amorphous HfO2 with 6.7 OH per nm², reaction O-H* + Hf(NEtMe)4 → O-Hf(NEtMe)3* + HNEtMe (Hf(NEtMe)4 = tetrakis(ethylmethylamido)hafnium), 1.19 nm² cell by optB88-vdW//r2SCAN+rVV10 (remark: r2SCAN+rVV10 missed its lab check on barriers; one patch of a glass that a learned potential made) -> transition-state energy (relative to the separated reactants) -2.18 eV
Ru(0001) surface covered by disordered RuO2 with 3.8 OH/nm² (Ru native-oxide model), reaction O-H* + HfCpCl3 → O-HfCl3* + CpH (HfCpCl3 = trichloro(cyclopentadienyl)hafnium), slab cell with a surface area of 1.57 nm² by r2SCAN+rVV10 (remark: a structure isn't fully relaxed; one patch of a glass that a learned potential made) -> H-C distance at the transition state (a bond that the reaction forms) 1.33 Å, Hf-O distance at the transition state (a bond that the reaction forms) 2.00 Å, O-H distance at the transition state (a bond that the reaction breaks) 1.31 Å, Hf-C distance at the transition state (a bond that the reaction breaks, shortest of 5) 2.59 Å, Hf-C distance at the transition state (a bond that the reaction breaks, longest of 5) 3.49 Å, lower bound on the transition state's imaginary frequency 1059 cm-1
pristine TiN(100), reaction [C4H9S]* + Ru(cymene)(chd) → [C4H9S]Ru(cymene)* + chd (Ru(cymene)(chd) = (1,3-cyclohexadiene)(p-cymene)ruthenium) at a full inhibitor layer of butanethiol (bound by BuSH → C4H9S* + ½ H2; 5.6 per nm²), slab cell with a surface area of 1.78 nm² by r2SCAN+rVV10 (remark: not checked against measurements; from a constrained structure, not a true saddle; its electronic state is in doubt; the reference layer relaxed to a lower form) -> transition-state energy (relative to the separated reactants) 5.99 eV, activation barrier (from the adsorbed state) 6.53 eV
bare (0001) face of ruthenium, reaction Ru(tmm)(CO)3 → C7H5O3Ru* + H* (by C-H scission; Ru(tmm)(CO)3 = tricarbonyl(trimethylenemethane)ruthenium) at a full inhibitor layer of 1-octanethiol (bound by OctSH → C8H17S* + ½ H2; 5.7 per nm²), A = 1.57 nm², P = 10 Pa by transition-state theory on r2SCAN+rVV10 (remark: not checked against measurements; from a constrained structure, not a true saddle; the inhibitors move aside, over an unknown barrier; with estimated vibrations) -> log10 of the prefactor of the reaction from the adsorbed state in s⁻¹ (250 °C) 12.5, log10 of the rate constant of the reaction from the adsorbed state in s⁻¹ (250 °C) -34.9
bare (111) face of copper, reaction Mo(C6H6)2 → Mo(C6H6)* + C6H6*, slab cell with a surface area of 0.88 nm² by optB88-vdW//r2SCAN+rVV10 (remark: r2SCAN+rVV10 missed its lab check on barriers; a lower path may exist; crowded by its periodic images) -> activation barrier (from the adsorbed state) 1.86 eV
bare W(110), reaction C6H13S* → C6H13* + S* at a full inhibitor layer of hexanethiol (bound by HexSH → C6H13S* + ½ H2; 6.1 per nm²), 1.48 nm² cell by transition-state theory on rev-vdW-DF2//r2SCAN+rVV10 (remark: r2SCAN+rVV10 missed its lab check on layers' densities and losses; the loss may only thin the layer; the product can fall back, so it assumes a further step that takes 1 s; the products may lie far above their lowest places; the reference surface relaxed to a lower form; with estimated vibrations) -> log10 of the net rate per site in s⁻¹, ignoring competing reactions (150 °C) 1.4, log10 of the net rate per site in s⁻¹, ignoring competing reactions (250 °C) 1.1, log10 of the net rate per site in s⁻¹, ignoring competing reactions (350 °C) 0.8, log10 of the net rate per site in s⁻¹, ignoring competing reactions (450 °C) 0.7
bare Mo(110), H2 adsorbed on a full inhibitor layer of C6H6 (bound by C6H6 → C6H5* + ½ H2; 2.6 per nm²), 1.54 nm² cell by optB88-vdW//r2SCAN+rVV10 (remark: r2SCAN+rVV10 missed its lab check on layers' densities and losses) -> molecular adsorption energy (negative if bound) -0.10 eV
amorphous WO3, OH coverage 4.1 nm⁻² (native WOx model), reaction C5H13O3Si* + H* → C5H14O3Si at a full inhibitor layer of trimethoxy(propyl)silane (bound by Si(nPr)(OMe)3 + H* → SiC5H13O2* + CH4O; 2.0 per nm²), slab cell with a surface area of 1.46 nm² by transition-state theory on r2SCAN+rVV10 (remark: this method missed its lab check on layers' densities and losses; one patch of a glass that a learned potential made; other bonds change too; the reference surface relaxed to a lower form) -> Arrhenius activation energy of desorption of the gaseous product (250 °C) 1.76 eV, log10 of the prefactor of desorption of the gaseous product in s⁻¹ (250 °C) 20.5, log10 of the rate constant of desorption of the gaseous product in s⁻¹ (250 °C) 3.5
amorphous SiO2 film surface with an areal OH density of 4.1/nm², reaction O-H* + Ru(acac)2(CO)2 → O-Ru(acac)(CO)2* + Hacac (Ru(acac)2(CO)2 = bis(acetylacetonato)dicarbonylruthenium) at a full inhibitor layer of bis(dimethylamino)dimethylsilane (bound by SiMe2(NMe2)2 + H* → SiC4H12N* + C2H7N; 2.1 per nm²), A = 1.45 nm², P = 10 Pa by transition-state theory on rev-vdW-DF2//r2SCAN+rVV10 (remark: not checked against measurements; from a constrained structure, not a true saddle; one patch of a glass that a learned potential made; the slab has a lower form; the top may be a constrained point on the way into the layer; with estimated vibrations) -> log10 of the net rate per site in s⁻¹, ignoring competing reactions (150 °C) -22.3, log10 of the net rate per site in s⁻¹, ignoring competing reactions (250 °C) -18.8, log10 of the net rate per site in s⁻¹, ignoring competing reactions (350 °C) -16.5
rutile SnO2(110) terminated by 4.7 terminal and 4.7 bridging OH groups per nm², reaction O-H* + MoF6 → O-MoF5* + HF, A = 1.29 nm², P = 10 Pa by transition-state theory on ωB97M-V//r2SCAN+rVV10 (remark: r2SCAN+rVV10 missed its lab check on sticking probabilities; a lower path may exist; a proton moves first, over the path's highest saddle; other bonds change too; sensitive to the slab's thickness) -> log10 of the reverse rate constant in s⁻¹ (250 °C) 10.4, log10 of the reaction probability per collision (250 °C) -1.1
clean distorted cubic-phase TaN(100), reaction pyridine → C5H4N* + H* (by C-H scission, with the H going to the surface's N), A = 1.54 nm², P = 10 Pa by transition-state theory on r2SCAN+rVV10 (remark: this method missed its lab check on sticking probabilities; a structure isn't fully relaxed; the ideal slab's distortion is peculiar to this cell; the product can fall back, so it assumes a further step that takes 1 s; with estimated vibrations) -> log10 of the net rate per site in s⁻¹, ignoring competing reactions (150 °C) -12.3, log10 of the net rate per site in s⁻¹, ignoring competing reactions (250 °C) -9.8, log10 of the net rate per site in s⁻¹, ignoring competing reactions (350 °C) -8.0, log10 of the net rate per site in s⁻¹, ignoring competing reactions (450 °C) -6.8
model of the native oxide film on cobalt, wurtzite CoO(0001) with bridging OH at a surface density of 5.7 nm⁻², reaction Ru(PhEt)(Et-chd) → Ru(PhEt)* + Et-chd (Ru(PhEt)(Et-chd) = (1-ethyl-1,4-cyclohexadiene)(ethylbenzene)ruthenium), A = 1.40 nm², P = 10 Pa by transition-state theory on r2SCAN+rVV10 (remark: this method missed its lab check on sticking probabilities; a lower path may exist) -> log10 of the reverse rate constant in s⁻¹ (250 °C) 4.7, log10 of the reaction probability per collision (250 °C) -8.3
a-MoO3 with 4.1 OH/nm² (Mo native oxide model), reaction C4H10O3P* + H2O → BuPO3H2 + OH* at a full inhibitor layer of butylphosphonic acid (bound by BuPO3H2 + OH* → PC4H10O3* + H2O; 3.4 per nm²), slab cell with a surface area of 1.46 nm² by optB88-vdW//r2SCAN+rVV10 (remark: r2SCAN+rVV10 missed its lab check on layers' densities and losses; from a constrained structure, not a true saddle; one patch of a glass that a learned potential made) -> activation barrier (from the adsorbed state) 1.28 eV, transition-state energy (relative to the separated reactants) 0.81 eV
amorphous TiO2 film surface with an areal OH density of 4.1/nm², reaction O-H* + TiCl4 → O-TiCl3* + HCl at a full inhibitor layer of (dimethylamino)trimethylsilane (bound by SiMe3(NMe2) + H* → SiC3H9* + C2H7N; 3.4 per nm²), less one molecule per cell,, slab cell with a surface area of 1.46 nm² by HSE06-D3(BJ)//r2SCAN+rVV10 (remark: not checked against measurements; one patch of a glass that a learned potential made) -> transition-state energy (relative to the separated reactants) -0.40 eV, activation barrier (from the adsorbed state) 0.83 eV, shift of the transition-state energy by the inhibitor (inhibited less uninhibited surface, each at its best site) 0.90 eV, reaction energy (from the separated reactants to the adsorbed products) -1.07 eV, reaction energy (from the separated reactants to the separated products) -0.72 eV
dimerized Si(100)-(2×1) surface saturated with one Cl atom per dimer atom, (1-ethyl-1,4-cyclohexadiene)(ethylbenzene)ruthenium adsorbed, slab cell with a surface area of 1.18 nm² by transition-state theory on r2SCAN+rVV10 (remark: not checked against measurements; an electron probably moves on adsorption; crowded by its periodic images) -> Arrhenius activation energy of molecular desorption (250 °C) 0.62 eV, log10 of the prefactor of molecular desorption in s⁻¹ (250 °C) 18.1, log10 of the rate constant of molecular desorption in s⁻¹ (150 °C) 10.6, log10 of the rate constant of molecular desorption in s⁻¹ (250 °C) 12.0, log10 of the rate constant of molecular desorption in s⁻¹ (350 °C) 13.0
amorphous Al2O3 film surface with an areal OH density of 7.2/nm², reaction [C7H5O2]* + MoCl5 → Cl* + [C7H5O2]MoCl4* at a full inhibitor layer of benzoic acid (bound by PhCOOH + OH* → C7H5O2* + H2O; 4.5 per nm²), slab cell with a surface area of 1.11 nm² by HSE06-D3(BJ)//r2SCAN+rVV10 (remark: not checked against measurements; from a constrained structure, not a true saddle; one patch of a glass that a learned potential made; the slab has a lower form) -> transition-state energy (relative to the separated reactants) 3.45 eV